Simulation summary

Crystal, Space group, Case, Method, Remark, Result
monoclinic ZrO2, P21/c, "C on O's site next to Ca on Zr's site, charge +4, at a 3-fold site of O, C1 symmetry, local vibrational mode: the 2nd highest of 4", DFT (r2SCAN), -, fractional contribution of the defect's carbon atom to the kinetic energy of the mode 0.72; fraction of the mode's kinetic energy on an O atom 1.29 Å from the defect's C (larger fraction of 2 such atoms) 0.16; mode kinetic energy fraction on O at 1.29 Å from the defect C atom (lower value of 2 such neighbors) 0.10
gaseous Zn(NiPr2), -, name: (diisopropylamido)zinc, G0W0@ωB97X-D3(BJ)//ωB97X-D3(BJ), not checked against measurements, "ionization energy of occupied level 7, counted from the highest, degenerate levels grouped 12.4 eV; ionization energy of occupied level 8, counted from the highest, degenerate levels grouped 12.5 eV; ionization energy of occupied level 9, counted from the highest, degenerate levels grouped 12.5 eV; ionization energy of occupied level 10, counted from the highest, degenerate levels grouped 13.7 eV; ionization energy of occupied level 11, counted from the highest, degenerate levels grouped 14.1 eV; ionization energy of occupied level 12, counted from the highest, degenerate levels grouped 14.2 eV"
product complex of the gas-phase ligand exchange Hf(N(CH3)2)3Cp + Si2H6 → HfH(N(CH3)2)2Cp + CH3N(CH3)SiH2SiH3, -, singlet spin state, ωB97M-V//ωB97X-D3(BJ), not checked against measurements, H − H(separated reactants) at 298 K 2.8 kJ/mol
"aqueous conversion of [CrO3(C2H4O2)] (tetrahedral, singlet, ligand bound by 1 carboxyl O, protonated at carboxyl O) to [CrO2(C2H3O2)(OH)] (tetrahedral, singlet, ligand bound by 1 carboxyl O)", -, "balanced by liquid water; ligand, in any protonation state: acetate", PBE0-D3(BJ)/SMD//B3LYP-D4 with no outer waters, not checked against measurements, standard ΔG at 25 °C 4.7 kJ/mol
the aqueous cleavage of the B-O bond of B(OH)F-OSi(OH)3 (a cluster model of borosilicate glass) by two HF, -, "3 further explicit waters, etchant at 1 mol/L, its parts already together, an alternative to the lowest path found, associative path", ωB97M-V/C-PCM//B3LYP-D4, this method missed its lab check, "free energy of activation ΔG_act (25 °C, max. rise from reactants or any prior minimum) 56.7 kJ/mol"
"θ-CuAl2(001)/WC-type TaN(0001) coincidence interface with Al and N terminations respectively, Mn on an Al site", -, "substitutional on Al (2.7 Å from the interface plane, one solute per 1.08 nm²), 3:15 commensurate cells, misorientation 15°, TaN strains 0.1% and -3.7%", DFT (r2SCAN), "not checked against measurements; an idealized interface, with no sites tried inside the TaN", segregation energy relative to a substitutional site in bulk CuAl2 (negative = favorable segregation) -0.28 eV
missing O atom near the interface of a Si4O5N2 film on Si(001), -, "4.7 Å into the amorphous Si4O5N2 from interface 1, total charge 0, reaction: among the atoms of Si-Si + HF, a step that breaks F-H and forms Si-H and Si-F", HISS, one path at one site in one model; a more direct path may be much lower; not checked against measurements, relative energy of the transition state (zero: separated neutral site and HF gas molecule) 0.44 eV
amorphous ternary oxide containing indium and zinc in a mole ratio of 1 to 5, -, "O atom (neighbours Zn at 1.93 Å (which has 3 O), Zn at 2.01 Å (5 O), In at 2.03 Å (4 O); 2.36 Å from the defect) at an O vacancy with one H 3.3 Å away (charge 0; as H on metal; the missing O was bonded to 4 Zn; the metals nearest to the vacant site are In at 1.8 Å, Zn at 2.0 Å, Zn at 2.1 Å, In at 2.5 Å and Zn at 3.4 Å)", LAK on r²SCAN geometries, a learned potential made the glass; it may ionize in a larger cell; this form is never the stable one in HSE06, integrated s spin density within the atom's PAW sphere 0.002 electrons; p component of the local spin magnetization in the PAW sphere 0.075 electrons
HfZrO4, No. 7, "carbon dopant on an oxygen site complexed with a carbon dopant on an oxygen site (CO–CO), alloy with ordered site occupancies, energetically preferred defect structure taken separately for each charge", DD-r²SCAN, its two charges lie on unlike sites or axes; not checked against measurements, transition level (0/2−) above E_v 4.46 eV; pressure coefficient of ε(0/-2) − E_V -1 meV/GPa; pressure coefficient of the depth of the (0/-2) charge transition level below the conduction band edge 14 meV/GPa
amorphous InGaZnO4 of low density (4.75 g/cm³), -, "O atom (bonded to 2 In, 1 Ga and 1 Zn; 2.59 Å from the defect) at an O vacancy with one H 4.1 Å away (charge +1; as H on metal; the missing O was bonded to 2 Ga and 1 Zn; the metals nearest to the vacant site are Zn at 2.0 Å, Ga at 2.5 Å, Ga at 3.3 Å, In at 3.6 Å and In at 3.7 Å)", DFT (r2SCAN), such values missed their lab check; a learned potential made the glass; includes a lasting rearrangement of the glass, C_Q (e²qQ/h) of ¹⁷O 4.46 MHz; η_Q 0.36
amorphous ternary oxide containing gallium and zinc in a mole ratio of 2 to 1, -, "O atom (bonded to 1 Ga and 2 Zn; 3.51 Å from the defect) at interstitial H (charge -1; as a hydroxyl; nearest metals Ga at 2.4 Å, Zn at 2.5 Å, Zn at 3.1 Å, Ga at 3.1 Å and Zn at 3.2 Å)", DFT (r2SCAN), "not checked against measurements; a learned potential made the glass; it may ionize in a larger cell; metals trap two of the electrons; without the cell's charged background, about 0.2 eV higher per unit of positive charge; with the core hole its sign may differ", initial-state contribution to the O 1s binding energy shift from the average over O atoms in the defect-free film -0.73 eV; initial-state O 1s core-level binding energy shift relative to the same atom in the defect-free structure -0.39 eV
tetragonal SrTiO3, -, "rhodium dopant on a titanium site (RhTi), charge 0, spin 1/2, about C1 symmetry, nucleus: O with 2 Ti at 1.93 to 1.98 Å and 2 Sr at 2.64 to 2.68 Å, 4.26 Å from the atom with the most spin", r²SCAN on HSE06 geometries, some of the distortion may be the host's own; in a test radical the isotropic part was over 25% off the all-electron value, ¹⁷O A_iso -1.80 MHz; anisotropic part b of the ¹⁷O hyperfine interaction (A∥ = a_iso + 2b) -1.56 MHz
Si2N2O, Cmc21, "interstitial Zn, in the lowest form on its migration path", hybrid DFT (HSE06), not checked against measurements, "Ω_rel for q = +2 with E_F at the valence-band maximum -13.7 Å³; trace of the relaxation volume tensor for q = +2, E_F at the CBM 4.8 Å³"
1st TS for Nb-O cleavage with HF2⁻(aq) as the etching species and the NbO(OH)2-ONbO(OH)2 cluster standing in for Nb2O5, -, "3 further explicit waters, etchant at 1 mol/L, a path on which the metal first binds the new group; at this point: Nb-F forms and H transfer", B3LYP-D4/C-PCM, -, absolute value of the imaginary frequency 80 cm^-1
V_O defect in the vicinity of the interface between Al2O3 and the In-terminated (001) surface of InAs, -, "4.5 Å into the amorphous Al2O3 from interface 2, the lower cation-terminated (001) face of InAs against Al2O3, at a site bonded to 3 Al", HISS, one site in one model; one charge is only metastable; includes a wider rearrangement of the stack; a nearby site is lower; a lower state of another sort isn't counted; a lower structure may be missing; the same calculation in HSE06 missed its lab check, +2/+1 trap level above the InAs valence band edge 3.19 eV; +2/0 trap level above the InAs valence band edge 1.89 eV
amorphous ternary oxide containing indium and zinc in a mole ratio of 1 to 1, -, "O atom (bonded to 2 In and 2 Zn; 3.45 Å from the defect) at an O vacancy holding one H (charge +1; as H on metal; the missing O was bonded to 1 In and 3 Zn; nearest metals In at 1.8 Å, Zn at 2.1 Å, Zn at 2.3 Å, Zn at 3.1 Å and Zn at 3.3 Å)", LAK on r²SCAN geometries, such values missed their lab check; a learned potential made the glass; includes a lasting rearrangement of the glass, C_Q (e²qQ/h) of ¹⁷O 2.57 MHz
"amorphous mixed oxide of indium, gallium and zinc in the atomic proportions 4:1:1", -, "O atom (bonded to 2 In and 2 Ga; 2.86 Å from the defect) at an O vacancy with one H 4.1 Å away (charge -1; as H on metal; the missing O was bonded to 3 In and 1 Ga; the metals nearest to the vacant site are In at 1.6 Å, In at 1.7 Å, In at 2.5 Å, In at 3.3 Å and In at 3.4 Å)", HSE06 on r²SCAN geometries, "such values missed their lab check; a learned potential made the glass; it may ionize in a larger cell; metals trap two of the electrons, and in HSE06 such forms are almost never as stable as charge +1", C_Q (e²qQ/h) of ¹⁷O 3.97 MHz
amorphous In-Ga-Zn oxide (In:Ga:Zn = 1:3:6), -, "O atom (bonded to 2 Ga and 2 Zn; 3.36 Å from the defect) at an O vacancy (charge +2; the missing O was bonded to 1 Ga and 3 Zn; nearest metals Zn at 2.0 Å, Zn at 2.0 Å, Ga at 2.2 Å, Zn at 2.8 Å and Ga at 3.0 Å)", LAK on r²SCAN geometries, such values missed their lab check; a learned potential made the glass; includes a lasting rearrangement of the glass, C_Q (e²qQ/h) of ¹⁷O -2.63 MHz
monoclinic HfO2, -, "strontium dopant on a hafnium site complexed with a titanium dopant on a hafnium site (SrHf–TiHf), charge -1, spin 1/2, about C1 symmetry, nucleus: Hf with 7 O at 2.02 to 2.30 Å, 2.13 Å from the atom with the most spin", hybrid DFT (HSE06), this charge is never the stable one; the isotropic part lacks core polarization, ¹⁷⁷Hf HFC principal value A_ii (lowest in magnitude) -9.83 MHz; hafnium-177 hyperfine interaction tensor eigenvalue with the middle absolute value -11.7 MHz; ¹⁷⁷Hf HFC principal value A_ii (greatest in magnitude) -12.4 MHz
"Si–Si bond-breaking reaction of HF2⁻ with SiH3-SiH3, a cluster model for silicon, in water", -, "no further explicit waters, etchant at 1 mol/L, associative path", ωB97M-V/SMD//B3LYP-D4, "this method missed its lab check; with so few waters the separated reactants lie too high, so the etchant seems too reactive", reactant complex (RC) electronic energy relative to infinitely separated reactants -9.5 kJ/mol; electronic energy of the first transition state (Si-F bond formation) relative to the separated reactants 28.8 kJ/mol; ΔE_elec of the intermediate (adduct) vs. separated reactants 12.5 kJ/mol; E_el(TS2) − E_el(separated reactants) for Si-Si cleavage and H transfer 35.9 kJ/mol; relative electronic energy of the product complex (separated reactants set to zero) -131.9 kJ/mol
(0001)-oriented α-Al2O3 with its surface hydroxylated to 15.3 bridging OH per nm², -, "O atom (in C5CrO5; bonded to C; 5.4 Å above the adsorbate-free surface's top heavy atom) of the adsorbed product of the step Cr(CO)6 → Cr(CO)5* + CO, areal coverage of 0.73 per square nanometer", r²SCAN ΔSCF on r²SCAN+rVV10 geometries, not checked against measurements; the product may have lower forms, O 1s binding energy minus that of O bonded to C in gaseous Cr(CO)6 -2.55 eV; ΔBE_initial(O 1s) vs. O bonded to C in Cr(CO)6(g) -1.80 eV; final-state term of ΔBE(O 1s) vs. gas-phase Cr(CO)6 (reference O bonded to C) -0.75 eV
interstitial F atom beneath the Ru(10-10) surface, -, "F coverage 10.1 atoms/nm² (7 per cell), most weakly bound atom at its most stable site 2.15–4.3 Å below the surface, the rest staying adsorbed", rev-vdW-DF2, -, signed vertical distance of F above the clean slab's top atoms -3.44 Å; distance between F and the closest Ru atom 1.97 Å; shortest distance from this fluorine atom to another fluorine atom of the layer 5.23 Å; partial charge on F from Bader analysis -0.69 e
"hydroxylated MgO(111), with 13.1 bridging OH per nm²", -, "reaction O-H* + Si2Cl6 → O-Si(SiCl3)Cl2* + HCl (first ligand exchange; SiCl3 = trichlorosilyl), simulation box cross-sectional area: 0.91 nm2", rev-vdW-DF2//r²SCAN+rVV10, not checked against measurements; includes a rearrangement of the surface; that state lies past the path's highest saddle, adsorption energy prior to reaction (negative values indicate binding) -1.12 eV
antipolar o-HfO2 (Pbca) containing 12.5% La and 6.25% Si on a cation basis plus compensating V_O on 3.12% of the O sublattice, -, "relaxed lattice parameters and positions (zero stress), one Hf26La4Si2O62 SQS, no configurational averaging", DFT (LDA), not checked against measurements, energy relative to the polar o-phase (Pca2_1) -5.7 meV per formula unit